Simulation summary

Q: What does ωB97M-V//r2SCAN+rVV10 give for Al(NMe2)3 adsorbed on amorphous HfO2 with 6.7 OH per nm² (coverage 0.84 per nm², reacted: AlC6H19N3 (with H from the surface, on Hf and O)) (remark: not checked against measurements; one small patch, and a learned potential made the glass; counts from the monomer, though the vapour can be largely dimers; other products may be lower)?
A: The reactive adsorption energy relative to the gas-phase molecule (negative = exothermic) is -2.92 eV.

Task: estimate the PBE0-D3(BJ)//ωB97X-D3(BJ) result for the gas-phase dissociative ionization e⁻ + AlH(OSiMe3) → Al(OSiMe3)⁺ + H + 2 e⁻ (remark: not checked against measurements).
Answer: 0 K thermochemical limit for the reaction 9.91 eV

Q: What does rev-vdW-DF2//r2SCAN+rVV10 give for the ligand transfer F* + TiCl4 → Cl* + TiFCl3, which hands Cl to a top Al atom (originally bonded to 4 F and 2 O) on amorphous AlOF (1.39 nm² cell) (remark: not checked against measurements; one site of one small amorphous model; the product has a lower form; the starting site has a lower form)?
A: The reaction energy from the separated reactants to the separated products is 1.07 eV and the energy of the desorbed gaseous product relative to its adsorbed state is 1.29 eV.

Task: estimate the r2SCAN+rVV10 result for Pca2₁ Hf0.5Zr0.5O2 with Gd on 3.12% and Ta on 3.12% of the cation sites (stress-free, one quasi-random Hf15Zr15GdTaO64 cell).
Answer: volume/cation 33.64 Å^3 and ⟨δ_polar⟩ of the anions from fluorite sites 0.287 Å

Q: What does HSE06 + Boltzmann transport with a constant mean free path give for C15 NaPt2 (Fd-3m) (r2SCAN structure) (remark: the same calculation in r2SCAN missed its lab check)?
A: The Hall carrier density at 295 K from the absolute value of the average Hall coefficient is 3.33 ×10²² cm⁻³ and the Hall mobility μ_H at 295 K per nanometer of mean free path is 1.43 cm²/(V s).

Q: What does PBE0-D3(BJ)//ωB97X-D3(BJ) give for the gas-phase ion-pair formation e⁻ + iPrOH → CH3CHOH⁺ + CH3⁻ + e⁻ (parent molecule: isopropanol) (remark: not checked against measurements)?
A: The 0 K thermochemical limit for the reaction is 10.34 eV.

Q: What does r2SCAN+rVV10 give for polar orthorhombic (Pca21) ZrO2 with Al on 6.25% of the cation sites and compensating vacancies on 1.56% of the O sites (clamped to the polar phase's (111) plane at -1% biaxial strain, in its own lowest orientation, one quasi-random Zr30Al2O63 cell) (remark: the best-oriented polar phase is strongly distorted)?
A: The mean Bader net atomic charge on aluminum is 2.59 e, the mean Bader net atomic charge on zirconium is 2.69 e and the mean Bader net atomic charge on oxygen is -1.36 e.

Task: estimate the HISS result for substitutional N on the O site in amorphous In-Ga-O (In:Ga = 1:5) (at an O site originally bonded to Ga at 1.80 Å, Ga at 1.85 Å, Ga at 1.95 Å) (remark: a learned potential made the glass; not checked against measurements, and a related check on crystals missed; a single hole may be bound too weakly; one site in one model).
Answer: donor level (+/0) below E_c 2.60 eV, acceptor level (0/-) below E_c 1.12 eV, donor level (+/0) above E_v 1.62 eV and acceptor level (0/-) above E_v 3.10 eV